Simulation summary

Within PET-MAD corrected by r2SCAN, by classical dynamics, KLiO (space group P4/nmm) (element: Li, temperature: 600, vacancies: 2) (remark: an upper limit) is found to have a log10 Li self-diffusivity (or upper limit) in MD simulations with a DFT-corrected force field at T = 600 K and 2% Li-site vacancy concentration of -8.25 cm²/s and a log σ_ion (or upper bound) for Li at T = 600 K and 2% Li-site vacancy concentration of -3.39 log₁₀ of S/cm.

Cs₂Li₂GeO₄ (space group P1̄, no. 2) was studied in PET-MAD corrected by r2SCAN, by classical dynamics (remark: an upper limit), where its log10 Li self-diffusivity (or upper limit) in MD simulations with a DFT-corrected force field at T = 600 K and 2% Li-site vacancy concentration equals -7.47 cm²/s and its log σ_ion (or upper bound) for Li at T = 600 K and 2% Li-site vacancy concentration equals -2.89 log₁₀ of S/cm.